VMoN2 (P-3m1), -2.4% biaxial strain in the (0001) plane / GGA-PBEsol / calculated VBM–CBM gap 0.00 eV